We ran r2SCAN shifted to the HSE06 gap on CsIrPbH₆ (P3m1) and found that its photon energy at which the direct absorption coefficient reaches 1 μm⁻¹ is 3.14 eV, its calculated absorption onset energy minus bandgap is 0.21 eV, its photon energy at which the direct absorption coefficient reaches 10 μm⁻¹ is 3.30 eV, its α_direct at λ = 589 nm is 0.00 per μm and its photovoltaic efficiency limit of a 0.5 μm film from direct optical transitions is 2.9 %.
We ran r2SCAN shifted to the HSE06 gap on alpha-lithium amide and found that its photon energy at which the direct absorption coefficient reaches 1 μm⁻¹ is 5.09 eV, its calculated absorption onset energy minus bandgap is 0.22 eV, its photon energy at which the direct absorption coefficient reaches 10 μm⁻¹ is 6.22 eV, its α_direct at λ = 589 nm is 0.00 per μm and its photovoltaic efficiency limit of a 0.5 μm film from direct optical transitions is 0.0 %.
When BaNb₂N₄ (Cc) is calculated with r2SCAN shifted to the HSE06 gap, the photon energy at which the direct absorption coefficient reaches 1 μm⁻¹ is 3.37 eV, the calculated absorption onset energy minus bandgap is 0.20 eV, the photon energy at which the direct absorption coefficient reaches 10 μm⁻¹ is 3.52 eV, the α_direct at λ = 589 nm is 0.00 per μm and the photovoltaic efficiency limit of a 0.5 μm film from direct optical transitions is 1.8 %.
We ran r2SCAN+rVV10 shifted to the HSE06 gap on Na₃PmCl₆ (R3) (remark: 4f levels left out) and found that its photon energy at which the direct absorption coefficient reaches 1 μm⁻¹ is 6.61 eV, its calculated absorption onset energy minus bandgap is 0.08 eV, its photon energy at which the direct absorption coefficient reaches 10 μm⁻¹ is 6.71 eV, its α_direct at λ = 589 nm is 0.00 per μm and its photovoltaic efficiency limit of a 0.5 μm film from direct optical transitions is 0.0 %.
We ran r2SCAN+U shifted to the HSE06 gap on NiCo2O4 (Imma) and found that its photon energy at which the direct absorption coefficient reaches 1 μm⁻¹ is 3.43 eV, its calculated absorption onset energy minus bandgap is 0.11 eV, its photon energy at which the direct absorption coefficient reaches 10 μm⁻¹ is 3.59 eV, its α_direct at λ = 589 nm is 0.00 per μm and its photovoltaic efficiency limit of a 0.5 μm film from direct optical transitions is 1.6 %.
When BaCaMgF6 (P-31c) is calculated with r2SCAN shifted to the HSE06 gap, the photon energy at which the direct absorption coefficient reaches 1 μm⁻¹ is 9.09 eV, the calculated absorption onset energy minus bandgap is 0.23 eV, the photon energy at which the direct absorption coefficient reaches 10 μm⁻¹ is 9.66 eV, the α_direct at λ = 589 nm is 0.00 per μm and the photovoltaic efficiency limit of a 0.5 μm film from direct optical transitions is 0.0 %.
When KInF₃ (C2/m) is calculated with r2SCAN shifted to the HSE06 gap, the photon energy at which the direct absorption coefficient reaches 1 μm⁻¹ is 4.43 eV, the calculated absorption onset energy minus bandgap is 0.55 eV, the photon energy at which the direct absorption coefficient reaches 10 μm⁻¹ is 4.47 eV, the α_direct at λ = 589 nm is 0.00 per μm and the photovoltaic efficiency limit of a 0.5 μm film from direct optical transitions is 0.0 %.
We ran r2SCAN shifted to the HSE06 gap + spin-orbit coupling on NaAgPbCl₄ (Imma) and found that its photon energy at which the direct absorption coefficient reaches 1 μm⁻¹ is 3.92 eV, its calculated absorption onset energy minus bandgap is 0.16 eV, its photon energy at which the direct absorption coefficient reaches 10 μm⁻¹ is 4.12 eV, its α_direct at λ = 589 nm is 0.00 per μm and its photovoltaic efficiency limit of a 0.5 μm film from direct optical transitions is 0.1 %.
When C20H16F8I4O4 (P-1) is calculated with r2SCAN+rVV10 shifted to the HSE06 gap, the photon energy at which the direct absorption coefficient reaches 1 μm⁻¹ is 4.86 eV, the calculated absorption onset energy minus bandgap is 0.14 eV, the photon energy at which the direct absorption coefficient reaches 10 μm⁻¹ is 4.95 eV, the α_direct at λ = 589 nm is 0.00 per μm and the photovoltaic efficiency limit of a 0.5 μm film from direct optical transitions is 0.0 %.
We ran r2SCAN shifted to the HSE06 gap on Al₂GeO₄(OH)₂ (C2/c) and found that its photon energy at which the direct absorption coefficient reaches 1 μm⁻¹ is 6.44 eV, its calculated absorption onset energy minus bandgap is 0.14 eV, its photon energy at which the direct absorption coefficient reaches 10 μm⁻¹ is 7.04 eV, its α_direct at λ = 589 nm is 0.00 per μm and its photovoltaic efficiency limit of a 0.5 μm film from direct optical transitions is 0.0 %.
When Y₂HfO₅ (Cmcm) is calculated with r2SCAN shifted to the HSE06 gap, the photon energy at which the direct absorption coefficient reaches 1 μm⁻¹ is 6.17 eV, the calculated absorption onset energy minus bandgap is 0.38 eV, the photon energy at which the direct absorption coefficient reaches 10 μm⁻¹ is 7.15 eV, the α_direct at λ = 589 nm is 0.00 per μm and the photovoltaic efficiency limit of a 0.5 μm film from direct optical transitions is 0.0 %.
We ran r2SCAN shifted to the HSE06 gap + spin-orbit coupling on Cs₃Sr₂I₂Cl₅ (I4/mmm) and found that its photon energy at which the direct absorption coefficient reaches 1 μm⁻¹ is 5.14 eV, its calculated absorption onset energy minus bandgap is 0.18 eV, its photon energy at which the direct absorption coefficient reaches 10 μm⁻¹ is 5.89 eV, its α_direct at λ = 589 nm is 0.00 per μm and its photovoltaic efficiency limit of a 0.5 μm film from direct optical transitions is 0.0 %.
When ekanite (Ca₂ThSi₈O₂₀) is calculated with r2SCAN shifted to the HSE06 gap, the photon energy at which the direct absorption coefficient reaches 1 μm⁻¹ is 7.34 eV, the calculated absorption onset energy minus bandgap is 0.55 eV, the photon energy at which the direct absorption coefficient reaches 10 μm⁻¹ is 7.97 eV, the α_direct at λ = 589 nm is 0.00 per μm and the photovoltaic efficiency limit of a 0.5 μm film from direct optical transitions is 0.0 %.
When K₃Y(AsO₄)₂ (P3̄m1) is calculated with r2SCAN shifted to the HSE06 gap, the photon energy at which the direct absorption coefficient reaches 1 μm⁻¹ is 6.33 eV, the calculated absorption onset energy minus bandgap is 0.46 eV, the photon energy at which the direct absorption coefficient reaches 10 μm⁻¹ is 7.03 eV, the α_direct at λ = 589 nm is 0.00 per μm and the photovoltaic efficiency limit of a 0.5 μm film from direct optical transitions is 0.0 %.
When MgInGaS₄ (I4̄) is calculated with r2SCAN shifted to the HSE06 gap, the photon energy at which the direct absorption coefficient reaches 1 μm⁻¹ is 3.36 eV, the calculated absorption onset energy minus bandgap is 0.03 eV, the photon energy at which the direct absorption coefficient reaches 10 μm⁻¹ is 4.06 eV, the α_direct at λ = 589 nm is 0.00 per μm and the photovoltaic efficiency limit of a 0.5 μm film from direct optical transitions is 1.9 %.
When Ba₂YBiO₆ (R3̄) is calculated with r2SCAN shifted to the HSE06 gap, the photon energy at which the direct absorption coefficient reaches 1 μm⁻¹ is 4.22 eV, the calculated absorption onset energy minus bandgap is 0.42 eV, the photon energy at which the direct absorption coefficient reaches 10 μm⁻¹ is 4.51 eV, the α_direct at λ = 589 nm is 0.00 per μm and the photovoltaic efficiency limit of a 0.5 μm film from direct optical transitions is 0.0 %.
We ran r2SCAN+U shifted to the HSE06 gap on Mg3Fe2O5 (P-1) and found that its photon energy at which the direct absorption coefficient reaches 1 μm⁻¹ is 3.29 eV, its calculated absorption onset energy minus bandgap is 0.27 eV, its photon energy at which the direct absorption coefficient reaches 10 μm⁻¹ is 5.49 eV, its α_direct at λ = 589 nm is 0.00 per μm and its photovoltaic efficiency limit of a 0.5 μm film from direct optical transitions is 1.8 %.
We ran r2SCAN shifted to the HSE06 gap on CaSi6N8 (Imm2) and found that its photon energy at which the direct absorption coefficient reaches 1 μm⁻¹ is 4.89 eV, its calculated absorption onset energy minus bandgap is 0.45 eV, its photon energy at which the direct absorption coefficient reaches 10 μm⁻¹ is 5.50 eV, its α_direct at λ = 589 nm is 0.00 per μm and its photovoltaic efficiency limit of a 0.5 μm film from direct optical transitions is 0.0 %.
We ran r2SCAN shifted to the HSE06 gap on Ba₃Er₂Cu₂PtO₁₀ (C2/m) (remark: 4f levels left out) and found that its photon energy at which the direct absorption coefficient reaches 1 μm⁻¹ is 3.51 eV, its calculated absorption onset energy minus bandgap is 0.05 eV, its photon energy at which the direct absorption coefficient reaches 10 μm⁻¹ is 3.53 eV, its α_direct at λ = 589 nm is 0.00 per μm and its photovoltaic efficiency limit of a 0.5 μm film from direct optical transitions is 1.1 %.
We ran r2SCAN+U+rVV10 shifted to the HSE06 gap on K₃Tl₃NiBr₈ (R3̄m) and found that its photon energy at which the direct absorption coefficient reaches 1 μm⁻¹ is 4.16 eV, its calculated absorption onset energy minus bandgap is 1.05 eV, its photon energy at which the direct absorption coefficient reaches 10 μm⁻¹ is 5.09 eV, its α_direct at λ = 589 nm is 0.00 per μm and its photovoltaic efficiency limit of a 0.5 μm film from direct optical transitions is 0.9 %.
When Cu₂PdF₈ (C2/m) is calculated with r2SCAN+rVV10 shifted to the HSE06 gap, the photon energy at which the direct absorption coefficient reaches 1 μm⁻¹ is 2.99 eV, the calculated absorption onset energy minus bandgap is 0.03 eV, the photon energy at which the direct absorption coefficient reaches 10 μm⁻¹ is 3.04 eV, the α_direct at λ = 589 nm is 0.00 per μm and the photovoltaic efficiency limit of a 0.5 μm film from direct optical transitions is 4.6 %.
When CdCl2-type nickel chloride (R3̄m) is calculated with r2SCAN+U+rVV10 shifted to the HSE06 gap, the photon energy at which the direct absorption coefficient reaches 1 μm⁻¹ is 4.56 eV, the calculated absorption onset energy minus bandgap is 0.32 eV, the photon energy at which the direct absorption coefficient reaches 10 μm⁻¹ is 4.77 eV, the α_direct at λ = 589 nm is 0.00 per μm and the photovoltaic efficiency limit of a 0.5 μm film from direct optical transitions is 0.0 %.
We ran r2SCAN+rVV10 shifted to the HSE06 gap on TlNpSnCl₆ (P3̄1c) and found that its photon energy at which the direct absorption coefficient reaches 1 μm⁻¹ is 4.54 eV, its calculated absorption onset energy minus bandgap is 0.85 eV, its photon energy at which the direct absorption coefficient reaches 10 μm⁻¹ is 4.92 eV, its α_direct at λ = 589 nm is 0.00 per μm and its photovoltaic efficiency limit of a 0.5 μm film from direct optical transitions is 0.1 %.
When Bi₁₄O₁₆(SeO₄)₅ (C2) is calculated with r2SCAN shifted to the HSE06 gap + spin-orbit coupling, the photon energy at which the direct absorption coefficient reaches 1 μm⁻¹ is 3.77 eV, the calculated absorption onset energy minus bandgap is 0.30 eV, the photon energy at which the direct absorption coefficient reaches 10 μm⁻¹ is 4.22 eV, the α_direct at λ = 589 nm is 0.00 per μm and the photovoltaic efficiency limit of a 0.5 μm film from direct optical transitions is 0.5 %.